Simulation summary

compound; symmetry; functional; result
Hf4NS5; #12; DFT-r2SCAN; "5d orbital population per Hf atom (occupied states) 2.5; occupied Hf 5d band centre relative to E_F -3.78 eV; 2p orbital population per N atom (occupied states) 4.1; occupied N 2p band centre relative to E_F -5.66 eV; 3p orbital population per S atom (occupied states) 4.5; occupied S 3p band centre relative to E_F -3.93 eV"
NaMgCl3; R-3; DFT-r2SCAN; "3p orbital population per Cl atom (occupied states) 5.8; centroid of the occupied Cl 3p PDOS (E_VBM = 0) -1.07 eV"
BiYOSe2; #129; r2SCAN+rVV10; "2p orbital population per O atom (occupied states) 4.9; centroid of the occupied O 2p PDOS (E_VBM = 0) -3.23 eV; 4p orbital population per Se atom (occupied states) 4.6; centroid of the occupied Se 4p PDOS (E_VBM = 0) -2.21 eV"
Rb2NaScSb2; Ibam; r2SCAN+rVV10; "5p orbital population per Sb atom (occupied states) 4.5; centroid of the occupied Sb 5p PDOS (E_VBM = 0) -1.18 eV"
Sn7InBa2; #115; DFT-r2SCAN; "5p orbital population per Ba atom (occupied states) 6.0; occupied Ba 5p band centre relative to E_F -14.64 eV; 5s orbital population per In atom (occupied states) 1.4; occupied In 5s band centre relative to E_F -5.26 eV; 5p orbital population per In atom (occupied states) 2.1; occupied In 5p band centre relative to E_F -3.14 eV"
V3LaBa3O12; #8; DFT-r2SCAN; "3d orbital population per V atom (occupied states) 3.0; centroid of the occupied V 3d PDOS (E_VBM = 0) -2.71 eV; 2p orbital population per O atom (occupied states) 4.9; centroid of the occupied O 2p PDOS (E_VBM = 0) -1.68 eV"
Rh6CaGeAs3; #187; DFT-r2SCAN; "4s orbital population per As atom (occupied states) 1.6; occupied As 4s band centre relative to E_F -12.25 eV; 4p orbital population per As atom (occupied states) 3.5; occupied As 4p band centre relative to E_F -4.72 eV"
Pt3Rh3Co2; #47; DFT-r2SCAN; "3d orbital population per Co atom (occupied states) 7.5; occupied Co 3d band centre relative to E_F -2.97 eV; 4d orbital population per Rh atom (occupied states) 8.3; occupied Rh 4d band centre relative to E_F -2.88 eV; 5d orbital population per Pt atom (occupied states) 8.9; occupied Pt 5d band centre relative to E_F -3.82 eV"
K4Ac3PuTe8; R-3m; r2SCAN+rVV10; "3p orbital population per K atom (occupied states) 6.0; centroid of the occupied K 3p PDOS (E_VBM = 0) -13.64 eV; 6d orbital population per Ac atom (occupied states) 1.8; 5f orbital population per Ac atom (occupied states) 0.4; centroid of the occupied Ac 5f PDOS (E_VBM = 0) -2.14 eV; 6d orbital population per Pu atom (occupied states) 2.0"
Co7Ru; Fm-3m; DFT-r2SCAN; "3d orbital population per Co atom (occupied states) 7.7; occupied Co 3d band centre relative to E_F -2.84 eV; 4d orbital population per Ru atom (occupied states) 7.5; occupied Ru 4d band centre relative to E_F -3.08 eV"
Al2ZnAu4; #55; DFT-r2SCAN; "5d orbital population per Au atom (occupied states) 9.7; occupied Au 5d band centre relative to E_F -5.28 eV; 3d orbital population per Zn atom (occupied states) 10; occupied Zn 3d band centre relative to E_F -7.82 eV; 3p orbital population per Al atom (occupied states) 2.4; occupied Al 3p band centre relative to E_F -3.99 eV"
MoRh5Zn4; P4/mmm; DFT-r2SCAN; "4d orbital population per Mo atom (occupied states) 5.0; occupied Mo 4d band centre relative to E_F -2.77 eV; 4d orbital population per Rh atom (occupied states) 8.6; occupied Rh 4d band centre relative to E_F -2.33 eV; 3d orbital population per Zn atom (occupied states) 10; occupied Zn 3d band centre relative to E_F -6.86 eV"
Mo5W4Sc; #123; DFT-r2SCAN; "3d orbital population per Sc atom (occupied states) 1.9; occupied Sc 3d band centre relative to E_F -1.23 eV; 5d orbital population per W atom (occupied states) 4.8; occupied W 5d band centre relative to E_F -2.87 eV; 4d orbital population per Mo atom (occupied states) 5.3; occupied Mo 4d band centre relative to E_F -2.53 eV"
Pd2Sr3P3; #63; DFT-r2SCAN; "4d orbital population per Pd atom (occupied states) 9.4; occupied Pd 4d band centre relative to E_F -3.02 eV; 3p orbital population per P atom (occupied states) 4.3; occupied P 3p band centre relative to E_F -2.79 eV"
RhCoZr2As2; #6; DFT-r2SCAN; "4s orbital population per As atom (occupied states) 1.5; centroid of the occupied As 4s PDOS (E_VBM = 0) -11.49 eV; 4p orbital population per As atom (occupied states) 3.8; centroid of the occupied As 4p PDOS (E_VBM = 0) -3.67 eV"
Ta4Cr2Al3C3; C2/c; DFT-r2SCAN; "2p orbital population per C atom (occupied states) 3.3; occupied C 2p band centre relative to E_F -4.90 eV"
YSm2Rb3O6; #12; DFT-r2SCAN; "2p orbital population per O atom (occupied states) 5.1; centroid of the occupied O 2p PDOS (E_VBM = 0) -0.96 eV"
PaIn3Sr2Se6; #12; r2SCAN+rVV10; "4p orbital population per Se atom (occupied states) 4.7; centroid of the occupied Se 4p PDOS (E_VBM = 0) -2.42 eV"
Bi2Ba4As; #12; r2SCAN+rVV10; "5p orbital population per Ba atom (occupied states) 6.0; centroid of the occupied Ba 5p PDOS (E_VBM = 0) -14.08 eV; 6s orbital population per Bi atom (occupied states) 1.9; centroid of the occupied Bi 6s PDOS (E_VBM = 0) -10.15 eV; 6p orbital population per Bi atom (occupied states) 4.7; centroid of the occupied Bi 6p PDOS (E_VBM = 0) -1.64 eV"
BiPtSr; #187; r2SCAN+rVV10; "5d orbital population per Pt atom (occupied states) 9.3; occupied Pt 5d band centre relative to E_F -2.67 eV; 6s orbital population per Bi atom (occupied states) 1.8; occupied Bi 6s band centre relative to E_F -11.23 eV; 6p orbital population per Bi atom (occupied states) 3.9; occupied Bi 6p band centre relative to E_F -2.75 eV"
ReCsF6; #148; DFT-r2SCAN; "5p orbital population per Cs atom (occupied states) 6.0; centroid of the occupied Cs 5p PDOS (E_VBM = 0) -6.78 eV; 5d orbital population per Re atom (occupied states) 4.0; centroid of the occupied Re 5d PDOS (E_VBM = 0) -5.02 eV; 2p orbital population per F atom (occupied states) 5.5; centroid of the occupied F 2p PDOS (E_VBM = 0) -5.10 eV"
InRh5Mg2Si2; #127; DFT-r2SCAN; "4d orbital population per Rh atom (occupied states) 8.6; occupied Rh 4d band centre relative to E_F -2.71 eV; 5s orbital population per In atom (occupied states) 1.1; occupied In 5s band centre relative to E_F -6.50 eV; 5p orbital population per In atom (occupied states) 2.2; occupied In 5p band centre relative to E_F -3.38 eV"
PuInSc2O8; #65; r2SCAN+U; "6d orbital population per Pu atom (occupied states) 1.6; centroid of the occupied Pu 6d PDOS (E_VBM = 0) -3.68 eV; 5f orbital population per Pu atom (occupied states) 4.7; centroid of the occupied Pu 5f PDOS (E_VBM = 0) -2.16 eV; 2p orbital population per O atom (occupied states) 4.7; centroid of the occupied O 2p PDOS (E_VBM = 0) -2.09 eV"
La2Cu2O2TeS; P4mm; DFT-r2SCAN; "5d orbital population per La atom (occupied states) 1.3; centroid of the occupied La 5d PDOS (E_VBM = 0) -4.20 eV; 4f orbital population per La atom (occupied states) 0.2; centroid of the occupied La 4f PDOS (E_VBM = 0) -3.21 eV; 3d orbital population per Cu atom (occupied states) 9.8; centroid of the occupied Cu 3d PDOS (E_VBM = 0) -2.38 eV"